First-principles data

Crystal	Symmetry	Case	Theory	Result
ScAl	Pm-3m	Bi on Al's site	r2SCAN meta-GGA	Bader charge on Bi -1.59 e; Bi site moment, m(Bi) 0 μ_B; relaxation volume 12.8 Å^3; minimum Bi-Sc distance 2.98 Å; minimum Bi-Al distance 3.45 Å
Ni3Si	Pm-3m	Bi on Si's site	r2SCAN meta-GGA	Bader charge on Bi 0.43 e; Bi site moment, m(Bi) 0 μ_B; relaxation volume 12.6 Å^3; minimum Bi-Ni distance 2.57 Å
titanium diboride	P6/mmm, No. 191	Bi_B	r2SCAN meta-GGA	Bader charge on Bi -0.76 e; Bi site moment, m(Bi) 0 μ_B; relaxation volume 24.2 Å^3; minimum Bi-B distance 2.10 Å; minimum Bi-Ti distance 2.56 Å
niobium subnitride	P-31m, No. 162	Bi_N, most favorable crystallographically distinct site	r2SCAN meta-GGA	Bader charge on Bi -0.96 e; Bi site moment, m(Bi) 0 μ_B; relaxation volume 28.1 Å^3; minimum Bi-Nb distance 2.58 Å; minimum Bi-N distance 3.00 Å
Al3Ru2	I4/mmm, No. 139	Bi diffusion by exchange with a vacancy, occupying the Al lattice site, associated with a missing Al atom	r2SCAN meta-GGA	QTAIM charge of Bi in the ground-state configuration 0.28 e; local magnetic moment on Bi in the most stable configuration 0 μ_B; defect relaxation volume in the ground state 4.2 Å^3; shortest Bi-Ru distance in the lowest-energy state 2.64 Å; shortest Bi-Al distance in the lowest-energy state 2.99 Å